GGA-PBEsol predicts that a neutral La-on-Y antisite (site 1 of 2) in LaY3Te4 (space group Cmmm) (32-atom cell) has an average DOS within approximately ±0.4 eV of the Fermi level of 0.613 states/eV per atom.

PET-MAD-S 1.6 (machine-learned potential) gives Pd4Bi4TeSe3 (space group R3) an isotropic aggregate VS of 1.692 km s⁻¹ and a Debye characteristic temperature from elastic data of 197.1 K.

HSE gives a Si-on-As substitution (site 3 of 5) in In3Al3PAs5 (space group Pm, #6) (on 1 of 10 sublattice sites) a calculated ε(lowest unoccupied) − ε(highest occupied) of 0.000 eV.

r²SCAN predicts that BaCu2Te2(010) (space group Pnma, #62) (6.6 Å thick film) has an ionisation energy of 3.8 eV.

WC predicts that the neutral Rb self-interstitial in Rb4CuSi2O7 (space group P-1, #2) (supercell of 28 atoms) has a total magnetic moment per cell of 1 μB and a maximum atom-resolved spin moment of 0.491 μB.

GGA-PBEsol predicts that SmPdZn (space group P-62m, #189) has a lattice parameter a of 7.140 Å, a unit-cell parameter c of 4.063 Å, a mass per unit volume of 8.948 g cm⁻³, a mean nearest-neighbour distance of 2.781 Å and a closest atom–atom distance of 2.650 Å.

LDA gives CsHgBrI2 (space group P21/m) a CBM effective mass of 0.40 mₑ.

GGA-PBEsol gives ZrRh3Ge2(10-10) (space group P6_3/mmc, #194) (7.3 Å thick film) a specific surface energy of 2.1 J m-2.